DFT results

Q: What does HSE06 hybrid DFT give for Ga on Si's site next to In on Si's site in diamond cubic Si (Fd-3m) (charge -1, spin 1/2, about C3v symmetry, nucleus: Si with 3 Si at 2.33 to 2.34 Å and 1 In at 2.52 Å, 4.2 Å from the atom with the most spin, mean of 3 alike) (remark: the isotropic part lacks core polarization)?
A: The Fermi-contact hyperfine coupling a for silicon-29 is -6.74 MHz and the ²⁹Si anisotropic hyperfine parameter b (with A∥ = a + 2b) is -3.24 MHz.

Q: What does PBEsol on HSE06 geometries give for a substitutional B impurity at the C site (B(C)) in 4H-carborundum (4H polytype, charge +1, spin 1, on the quasi-cubic site of C, about Cs symmetry, nucleus: Si with 3 C at 1.87 to 1.88 Å and 1 B at 2.01 Å, 2.01 Å from the atom with the most spin) (remark: the ground state is unsure; the isotropic part lacks core polarization)?
A: The Fermi-contact hyperfine coupling a for silicon-29 is -3.50 MHz and the ²⁹Si anisotropic hyperfine parameter b (with A∥ = a + 2b) is -5.90 MHz.